formula & symmetry & case & theory & remark & result \\
\hline
chlorinated ($\bar{1}$11) surface of monoclinic HfO$_2$, with 2.3 terminal and 6.9 bridging Cl per nm² & - & etch step *HfCl2 + *O + HF(g) + H2O(g) → *HfCl2-F + *O-H + H2O(g) (HF splitting its H-F bond over HfCl2 and O, with H2O as the proton's relay), at a site where one Hf atom starts bonded to O at 1.98, O at 2.03, O at 2.06, O at 2.17, O at 2.31, Cl at 2.42, Cl at 2.73 Å, 1.31 nm² cell & rev-vdW-DF2//r2SCAN+rVV10 & not checked against measurements; includes the strain of a crowded layer & ΔE$_{co}$-ads of the two molecules prior to reaction (negative means binding) -0.79 eV; reaction energy from the separated reactants to the separated products 1.02 eV; reaction energy ΔE = E(separated products) − E(separated reactants), best site found -0.99 eV; reaction energy to the adsorbed products, referenced to the separated reactants, excluding desorption 0.41 eV \\
SiMe3(NMe2) adsorbed on Si(100)-(2×1), with one H on each dimer atom & - & not dissociated, surface concentration 0.85E14 cm-2 & r2SCAN+rVV10 & not checked against measurements & E$_{ads}$ (negative for stable adsorption) -0.45 eV \\
InGaZnO$_4$ in the amorphous state & - & Ga atom (neighbours O at 1.91, 1.93, 2.05, 2.07 and 2.13 Å; H at 1.62 Å; nearest metal In at 2.97 Å; 1.62 Å from the defect) at an O vacancy holding one H (charge -1; as H on metal; the missing O was bonded to 3 In and 1 Ga; nearest metals In at 1.6 Å, In at 1.8 Å, In at 2.2 Å, Zn at 3.5 Å and Ga at 3.6 Å) & HSE06 ΔSCF on r2SCAN geometries & not checked against measurements; a learned potential made the glass; metals trap two of the electrons, and in HSE06 such forms are almost never as stable as charge +1; without the cell's charged background, about 0.2 eV higher per unit of positive charge & Ga 2p BE shift vs. mean Ga BE of the defect-free film -0.43 eV \\
In-Ga-Zn oxide (amorphous, 1:2:1 metal atomic ratio) & - & O vacancy (charge +1; the missing O was bonded to 1 In, 1 Ga and 1 Zn; nearest metals Ga at 1.9 Å, Zn at 2.0 Å, In at 2.9 Å, Ga at 3.1 Å and Ga at 3.2 Å) & HSE06 on r2SCAN geometries & not checked against measurements; a learned potential made the glass; this form is never the stable one in HSE06 & rms EPR linewidth ΔB$_{rms}$ (whole pattern, In, Ga and H hyperfine structure) 95.6 mT; standard deviation of the full EPR spectrum due to In, Ga and H hyperfine splittings excluding the largest-contributing nucleus 7.3 mT; spin participation ratio (as a fraction of a cell of about 170 atoms) 0.028 \\
Si(nPr)(OMe)3 adsorbed on bare Mo(110) & - & not dissociated, surface concentration 0.65E14 cm-2 & r2SCAN+rVV10 & at best metastable, as a reacted form is lower in r2SCAN+rVV10 & slab deformation energy 0.13 eV; energy cost of distorting the adsorbate from its free geometry to its adsorbed geometry 0.38 eV; interaction term of the adsorption energy, with adsorbate and surface in their deformed geometries -2.45 eV; non-local van der Waals contribution to the adsorption energy -0.80 eV \\
Ga$_2$O$_3$ in the amorphous state & - & O atom (bonded to 3 Ga; 3.22 Å from the defect) at an O vacancy holding one H (charge -1; as H on metal; the missing O was bonded to 3 Ga; nearest metals Ga at 1.5 Å, Ga at 1.7 Å, Ga at 2.2 Å, Ga at 2.9 Å and Ga at 3.4 Å) & r2SCAN & such values missed their lab check; a learned potential made the glass; metals trap two of the electrons, and in HSE06 such forms are almost never as stable as charge +1; includes a lasting rearrangement of the glass & C_Q (e²qQ/h) of ¹⁷O 6.09 MHz; asymmetry η$_Q$ of the quadrupole coupling tensor 0.12 \\
intermediate in the gas-phase formation of RhH(PF3)2 and AlH2Cl from RhCl(PF3)2 and AlH3 via ligand exchange & - & singlet, with both the old and the new bonds & PBE0-D3(BJ)//ωB97X-D3(BJ) & not checked against measurements & enthalpy relative to the separated reactants at 298 K -242.9 kJ/mol \\
wurtzite ZnO & P63mc & Mg on Zn's site, in its lowest form at each charge & HSE06 & not checked against measurements & formation energy change ΔE$_{form}$ of the defect in charge state 0 for a -1.5% hydrostatic change in cell volume -4 meV; formation energy change ΔE$_{form}$ of the defect in charge state 0 for a +1.5% hydrostatic change in cell volume 3 meV; strain-induced shift in formation energy under -2% in-plane biaxial strain on (001), charge state q = 0 4 meV; strain-induced shift in formation energy under +2% in-plane biaxial strain on (001), charge state q = 0 -7 meV; formation energy relative to the unstrained crystal at -1% strain under [100] uniaxial stress, defect charge 0 1 meV; formation energy relative to the unstrained crystal at +1% strain under [100] uniaxial stress, defect charge 0 -1 meV \\
reaction Ti(CH3)CpCl2* → TiCpCl2* + CH3* on Al-terminated γ-TiAl(110) & - & - & harmonic transition-state theory on rev-vdW-DF2 & this method missed its lab check on barriers; the barrier may be far too high, as the path may not begin at the reactant's lowest pose; DFT didn't follow the whole path & decadic logarithm of the forward rate coefficient in s⁻¹ at 200 °C 6.2; decadic logarithm of the forward rate coefficient in s⁻¹ at 300 °C 7.4; decadic logarithm of the forward rate coefficient in s⁻¹ at 400 °C 8.2; log₁₀(k_−1/s⁻¹), reverse step, per site with θ = 1 for each reacting adsorbate, T = 300 °C 1.7 \\
clean Ru(0001) surface & - & trimethylaluminium adsorbed on a full inhibitor layer of (dimethylamino)trimethylsilane (bound by SiMe3(NMe2) → SiC5H14N* + ½ H2; 1.9 per nm²), less one molecule per cell,, 10 Pa gas pressure, 1.57 nm² cell & transition-state theory on optB88-vdW//r2SCAN+rVV10 & not checked against measurements; with estimated vibrations & common logarithm of the fraction of sites occupied by the intact molecule at equilibrium at 250 °C, disregarding reactions 0.0 \\
In-Ga-Zn oxide (amorphous, 1:1:2 metal atomic ratio) & - & Zn atom (neighbours O at 2.01, 2.03 and 2.07 Å; H at 1.65 Å; nearest metal Zn at 2.63 Å; 1.65 Å from the defect) at an O vacancy holding one H (charge -1; as H on metal; the missing O was bonded to 1 In and 2 Zn; nearest metals Zn at 1.9 Å, Zn at 2.3 Å, Zn at 2.9 Å, In at 2.9 Å and Zn at 3.3 Å) & HSE06 ΔSCF on r2SCAN geometries & not checked against measurements; a learned potential made the glass; it may ionize in a larger cell; metals trap two of the electrons, and in HSE06 such forms are almost never as stable as charge +1; includes a lasting rearrangement of the glass; without the cell's charged background, about 0.2 eV higher per unit of positive charge & Zn 2p BE shift vs. mean Zn BE of the defect-free film 0.51 eV \\
rhombohedral LaAlO3 & R-3c & Mg on Al's site next to N on O's site, charge +3, C1 symmetry, local vibrational mode: the highest of 2 found about its light atoms, mainly a stretch of O-N & r2SCAN & its lab check passed, but had no case like this; the defect has a further local mode, which wasn't calculated & ν$_{harm}$(¹⁵N) − ν$_{harm}$(¹⁴N) for isotopic substitution of the defect N -20.8 1/cm; harmonic isotopic shift on replacing ¹⁶O with ¹⁸O at a site 1.34 Å from the defect's N -21.3 1/cm \\
ZnEt2 adsorbed on bare monoclinic ZrO2(-111) & - & not dissociated, surface concentration 0.75E14 cm-2 & HSE06-D3//r2SCAN+rVV10 & not checked against measurements & E$_{ads}$ (negative for stable adsorption) -1.67 eV \\
gas-phase dissociation SiEt2Cl⁻ → SiEtCl + C2H5⁻ & - & - & ωB97M-V//ωB97X-D3(BJ) & not checked against measurements & ΔE$_{diss}$(0 K) 4.04 eV \\
HNO3 adsorbed on hydroxylated α-Al2O3(0001), with 15.3 bridging OH per nm² & - & coverage 0.73 per nm², intact & r2SCAN+rVV10 & not checked against measurements & E$_{ads}$ (negative for stable adsorption) -1.04 eV \\
unsupported (001) nanosheet comprising 8 cationic layers of orthorhombic Pca21-Hf$_{0.5}$Zr$_{0.5}$O$_2$ & - & polar c axis, alternating Hf and Zr planes, 2 H$_2$O adsorbed on each surface per 26 Å² cell, surfaces labeled by the as-cut polarization & PBEsol on r2SCAN+rVV10 geometries & the same calculation in r2SCAN+rVV10 missed its lab check; the film left that phase as it relaxed, and what it became depends on the search; rough, as the bare film leaves this phase & energy of adsorption on the initially bare film, per H$_2$O (negative when energetically favoured) -1.561 eV \\
gas-phase proton-transfer reaction HfI$_4$ + CH$_3$OH → Hf(CH$_3$O)I$_3$ + HI & - & - & r2SCAN-D4//ωB97X-D3(BJ) & the same calculation in ωB97M-V missed its lab check on activation energies & activation enthalpy at 298 K relative to the separated reactants on the singlet surface -4.8 kJ/mol \\
AlH(OH) → Al(OH) + H (gas phase) & - & - & B2GP-PLYP-D3(BJ)//ωB97X-D3(BJ) & not checked against measurements & D_0 1.45 eV \\
wurtzite BeO & - & B incorporated on the Be sublattice ($\mathrm{B_{Be}}$), defect charge -1, B in a relaxed off-site position, scattering by free carriers excluded, 1e20 defects per cm³, mean over crystal directions & HSE06 (partly with r2SCAN force constants) + T-matrix and Boltzmann transport & the same calculation in r2SCAN missed its lab check on dopants that give free carriers; the defect's scattering is probably a little low & lattice thermal conductivity κ$_L$ at 200 K 191 W/m·K; lattice thermal conductivity κ$_L$ at 400 K 122 W/m·K; lattice thermal conductivity κ$_L$ at 600 K 91.7 W/m·K \\
gas-phase reaction Nb(OEt)5 + SiH4 → NbH(OEt)4 + SiH3(OEt) & - & - & transition-state theory on ωB97M-V//PBE0-D3(BJ) & not checked against measurements; the saddle lies below the separated products; a lower saddle may have been missed & log10 of the pseudo-first-order rate coefficient (s⁻¹) at 200 °C under 100 Pa of the co-reactant -1.5; log10 of the pseudo-first-order rate coefficient (s⁻¹) at 300 °C under 100 Pa of the co-reactant -0.9; log10 of the pseudo-first-order rate coefficient (s⁻¹) at 400 °C under 100 Pa of the co-reactant -0.5 \\
Ta(NH)F$_3$* dissociation to Ta(NH)F$_2$* + F* over ε-TaN(10$\bar{1}$1) with N termination & - & - & harmonic transition-state theory on r2SCAN+rVV10//rev-vdW-DF2 & the same calculation in rev-vdW-DF2 missed its lab check on barriers; an earlier saddle may be higher & decadic logarithm of the forward rate coefficient in s⁻¹ at 200 °C 8.6; decadic logarithm of the forward rate coefficient in s⁻¹ at 300 °C 9.5; decadic logarithm of the forward rate coefficient in s⁻¹ at 400 °C 10.0; log₁₀(k_−1/s⁻¹), reverse step, per site with θ = 1 for each reacting adsorbate, T = 300 °C 4.5 \\
amorphous SiO$_2$ at 4.1 OH per nm² with surface O-MoCl$_4$* formed via O-H* + MoCl$_5$ → O-MoCl$_4$* + HCl & - & reaction MoCl4* + H2 → MoHCl3* + HCl, 1.45 nm² supercell & rev-vdW-DF2//r2SCAN+rVV10 & not checked against measurements; one patch of a glass that a learned potential made; the precursor's own reaction is doubtful; the slab has a lower form & reaction energy from the separated reactants to the separated products 1.07 eV \\
Ge dangling bond back-bonded to three O atoms near the GeO$_2$/Ge(001) interface & - & 3.7 Å into the amorphous GeO2 from interface 2, total charge 0, reaction: Ge-H + H′2 → Ge-H′ + HH′ & r2SCAN & one path at one site in one model; the products have a lower arrangement; not checked against measurements & activation energy of the reverse reaction 2.86 eV; ΔE = E$_{final}$ − E$_{initial}$ 0.29 eV \\
LuAl$_3$ & Pm$\bar{3}$m, #221 & randomly located aluminum vacancy defects (V_Al), 5.8 defects per 100 lattice sites, i.e. 8% of the Al sublattice, static lattice, directionally averaged & LDA + Kubo-Greenwood on PBEsol geometries & not checked against measurements & ρ$_0$ 67.4 uOhm cm; concentration-normalised residual resistivity of the defects 12 μΩ cm per % of sites \\
In-Ga-Zn oxide (amorphous, 3:1:2 metal atomic ratio) & - & O atom (bonded to 3 Ga and 1 Zn; to 1 In and 2 Ga without the defect; 2.58 Å from the defect) at an O vacancy holding two H (charge 0; as two H on metals; the missing O was bonded to 1 In, 1 Ga and 2 Zn; nearest metals Zn at 1.9 Å, Ga at 1.9 Å, Zn at 2.2 Å, In at 2.8 Å and Ga at 3.4 Å) & HSE06 on r2SCAN geometries & such values missed their lab check; a learned potential made the glass & C_Q (e²qQ/h) of ¹⁷O 3.77 MHz \\
amorphous In-Zn-O with In:Zn = 1:1 & - & O atom (bonded to 3 In and 1 Zn at 2.07 to 2.23 Å), non-defective cell, melt-quench realization 4 & r2SCAN & such values missed their lab check; a learned potential made the glass & C_Q (e²qQ/h) of ¹⁷O 3.27 MHz; asymmetry η$_Q$ of the quadrupole coupling tensor 0.44 \\
bare RuAl(110) & - & F atom (bonded to Si) of intact adsorbed SiF4, coverage 1.00 per nm² & RPBE ΔSCF on r2SCAN+rVV10 geometries & not checked against measurements; partly dissociated, with a bond stretched by over 18%; at best metastable, as a reacted form is lower & F 1s core-level shift (CLS) from F bound to Si in gas-phase SiF$_4$ after conversion to the vacuum scale by adding the adsorbate-free surface's work function -4.27 eV \\
amorphous In-Zn-O with In:Zn = 1:3 & - & Zn atom (neighbours O at 1.94, 1.97, 1.98 and 2.11 Å; nearest metal Zn at 2.80 Å; 2.64 Å from the defect) at an O vacancy (charge +2; the missing O was bonded to 2 In and 2 Zn; nearest metals In at 2.1 Å, Zn at 2.6 Å, Zn at 2.6 Å, In at 2.7 Å and Zn at 3.2 Å) & r2SCAN ΔSCF & not checked against measurements; a learned potential made the glass; includes a lasting rearrangement of the glass; without the cell's charged background, about 0.2 eV higher per unit of positive charge & Zn 2p BE shift vs. mean Zn BE of the defect-free film 0.36 eV \\
In-Ga-Zn oxide (amorphous, 10:1:1 metal atomic ratio) & - & O atom (bonded to 3 In; 2.78 Å from the defect) at interstitial H (charge -1; as H on metal; nearest metals In at 1.8 Å, In at 1.8 Å, In at 3.2 Å, In at 3.3 Å and In at 3.5 Å) & r2SCAN & not checked against measurements; a learned potential made the glass; usually not the lowest form at this charge; includes a lasting rearrangement of the glass; without the cell's charged background, about 0.2 eV higher per unit of positive charge; with the core hole its sign may differ & ΔE$_B$(O 1s, initial state) with respect to the pristine-film O average -0.73 eV; initial-state chemical shift of the O 1s XPS binding energy from the same atom's defect-free value -0.50 eV \\
hydrogenated amorphous silicon carbon nitride (SiCN:H) with 39 at.% H (model composition Si$_{36}$N$_{22}$C$_{28}$H$_{54}$) & - & reaction Si-H + HCl → Si-Cl + H2 of one molecule with one Si-H bond, at one 1.5 Å bond picked for a low product, with the attacked Si bonded to 1 H, 1 N and 2 C, and the leaving H to 1 Si, with the molecule beside it, before it reacts & r2SCAN+rVV10 & the glass is a bond-switching model & Si(attacked)–H(leaving) distance 1.49 Å; d(Si–Cl) between the attacked atom and the Cl from the molecule 7.00 Å; separation between the incoming molecule's Cl and the transferred H 1.28 Å; leaving-H to transferred-H distance 6.64 Å \\
In-Ga-Zn oxide (amorphous, 2:2:1 metal atomic ratio) & - & O atom (neighbours In at 2.06 Å (which has 5 O), In at 2.07 Å (5 O), In at 2.09 Å (5 O); 2.73 Å from the defect) at interstitial H (charge -1; as H on metal; nearest metals Zn at 1.6 Å, In at 2.3 Å, In at 2.6 Å, Ga at 3.4 Å and In at 3.6 Å) & r2SCAN & such values missed their lab check; a learned potential made the glass; usually not the lowest form at this charge & C_Q (e²qQ/h) of ¹⁷O 6.19 MHz; asymmetry η$_Q$ of the quadrupole coupling tensor 0.25 \\
In-Ga-Zn oxide (amorphous, 1:3:2 metal atomic ratio) & - & O atom (neighbours Ga at 1.84 Å (which has 3 O), Ga at 1.88 Å (4 O), Zn at 2.02 Å (4 O); 3.26 Å from the defect) at an O vacancy holding one H (charge 0; as H on metal; the missing O was bonded to 2 Ga and 1 Zn; nearest metals Zn at 1.4 Å, Ga at 1.9 Å, Ga at 2.3 Å, Zn at 3.1 Å and Zn at 3.7 Å) & r2SCAN & a learned potential made the glass; this form is never the stable one in HSE06 & s-projected atomic spin population (PAW sphere) 0.004 electrons; p-projected spin density integrated over the atomic PAW sphere 0.053 electrons \\